According to optB88-vdW//rev-vdW-DF2, the reaction ZrF4* + Al* → ZrF3* + AlF* on Al-terminated D023-ZrAl3(110) (remark: this method puts whole depositions too far uphill) has a ΔE_rxn (species adsorbed separately) of 1.03 eV. According to rev-vdW-DF2//r2SCAN+rVV10, the reaction O-H* + TiCp(NMe2)3 → O-Ti(C5H5)(NMe2)2* + HNMe2 (first ligand exchange) on α-cristobalite SiO2(101) with 4.9 single silanols per nm² (1.63 nm² cell) (remark: r2SCAN+rVV10 missed its lab check on barriers; a barrierless path may exist; a higher saddle may lie on the way; the saddle covers only a later part of the step; the saddle covers only part of the step) has a reverse barrier height measured from the adsorbed product state of 0.13 eV. At the ωB97M-V/SMD//B3LYP-D4 with no outer waters level, the [Ta(C5H9NO2)(OH)5] species in an aqueous medium (octahedral, singlet, ligand bound by 1 carboxyl O, protonated at amine N; ligand, in any protonation state: L-prolinate) shows a HOMO energy of -10.456 eV, an E_LUMO (possibly a diffuse state) of 0.759 eV, an implicit-solvent free energy of solvation of -239.7 kJ/mol and a net dipole moment of 22.89 D. According to rev-vdW-DF2, gaseous C2H9B3Cl2N4 (SMILES CN(C)B1NB(Cl)NB(Cl)N1) (from the crystal structure (P-1, Z = 4, primitive cell)) has a dipole moment magnitude of 3.70 D, a lowest harmonic wavenumber of 4 cm-1, an average B–Cl bond length of 1.785 Å and an average B–N bond length of 1.432 Å. At the DFT-r2SCAN level, an O atom (bonded to 4 In; 3.47 Å from the defect) at interstitial H (charge -1; as H on metal; nearest metals In at 1.7 Å, Zn at 2.2 Å, Ga at 3.0 Å, In at 3.1 Å and In at 3.5 Å) in amorphous In-Ga-Zn-O (In:Ga:Zn = 10:1:1) (remark: not checked against measurements; a learned potential made the glass; usually not the lowest form at this charge; includes a lasting rearrangement of the glass; without the cell's charged background, about 0.2 eV higher per unit of positive charge; with the core hole its sign may differ) shows an initial-state contribution to the O 1s binding energy shift from the average over O atoms in the defect-free film of 0.00 eV and an initial-state chemical shift of the O 1s XPS binding energy from the same atom's defect-free value of 0.13 eV. At the RPBE on r2SCAN+rVV10 geometries level, a shorted capacitor of polar (Pca21) HfO2 (001) between RhAl(110) electrodes (8 cation planes thick, CsCl-type RhAl strained to fit the film, abrupt single-domain model, polarization counted from cubic fluorite) (remark: the same calculation in r2SCAN+rVV10 missed its lab check; includes any change in the interface's bonding) shows a ΔφBn on switching P from pointing toward the electrode to pointing away from it of -0.63 eV. At the rev-vdW-DF2 level, the band of the W-O stretch of O bonded to C and two W (mixed with the skeletal bend at C bonded to O, Ru and three W; one mode per cell) at the reacting site after the step Ru(dmbd)(CO)3 → Ru(dmbd)(CO)2* + CO* (dmbd = 2,3-dimethylbutadiene) on bare tungsten (110) substrate (1.1 nm² per periodic cell) (remark: the product may have lower forms) shows a mean bond length ⟨r⟩ of the stretching bonds of 2.243 Å. According to r2SCAN+rVV10, a shorted capacitor of tetragonal (P4mm) PbZr0.5Ti0.5O3 (001) between Pt(001) electrodes (16 cation planes thick, ending in (Zr,Ti)O2 below and PbO above, ordered alloy, fcc Pt strained to fit the film, abrupt single-domain model, polarized away from the top interface, planes counted from the interface that the polarization points away from) (remark: not checked against measurements) has an average Bader charge of the cations in cation plane 13 of 1.40 e, an average Bader charge of the cations in cation plane 14 of 2.46 e, an average Bader charge of the cations in cation plane 15 of 1.41 e and an average Bader charge of the cations in cation plane 16 of 2.30 e. According to HSE06 on r2SCAN+rVV10 geometries, Ca and Hf co-doped wurtzite GaN (16.7% and 16.7% of cation sites, respectively) ((0001) film, biaxial strain ε = 0%, one Ga32Ca8Hf8N48 quasirandom cell, lowest-lying unconstrained +P to −P path found, 48 f.u.) (remark: not checked against measurements) has a ferroelectric switching barrier of 76.7 meV per formula unit. At the TASK on r2SCAN+rVV10 geometries level, a TiN(111)/t-HfO2(100)/TiN(111) capacitor (P42/nmc film, N-terminated electrodes) under short-circuit boundary conditions (8 cation planes, film clamped to the polar phase's lattice, pseudocubic indices, fourfold axis in-plane along the polar phase's long axis, rock-salt TiN strained to the film, abrupt single-domain model) (remark: the same calculation in HSE06 missed its lab check; an electrode reconstructed) shows an electron barrier height averaged over both interfaces of 2.29 eV and a ΦBp (mean of top and bottom interfaces) of 3.65 eV. At the DFT-r2SCAN level, a periodically ordered alloy containing 1 C_In per 8 In lattice sites in InP [F-43m] (charge-neutral In7CP8 cell with R3m symmetry, under [111] uniaxial tensile stress, remaining stresses zero) (remark: the cell distorts with no load, and only one orientation of that was followed) shows a tensile Cauchy stress σ at a strain of 1% of 0.82 GPa, a tensile Cauchy stress σ at a strain of 2.5% of 2.10 GPa, a tensile Cauchy stress σ at a strain of 5% of 4.21 GPa, a tensile Cauchy stress σ at a strain of 7.5% of 6.12 GPa, a tensile Cauchy stress σ at a strain of 10% of 7.75 GPa and a tensile Cauchy stress σ at a strain of 12.5% of 9.04 GPa. According to HISS, As on Al's site near the interface of Al2O3 on cation-terminated In0.5Ga0.5As(001) (1.5 Å into the amorphous Al2O3 from interface 1, the upper cation-terminated (001) face of In0.5Ga0.5As against Al2O3, at a site bonded to 4 O) (remark: one site in one model; includes a wider rearrangement of the stack; not converged with the cell's size; the same calculation in HSE06 missed its lab check) has an effective electron correlation energy, U_eff, of the defect in charge state -1 of -0.01 eV.